Calculated properties

With mBEEF, we obtain for Ge substituting for Fe in LiFeSi2O6 [C2/c] (1 in 4) (remark: not the ground state) a computed widest DOS gap near the Fermi level EF of 1.695 eV and a computed occupied-unoccupied gap of 0.175 eV.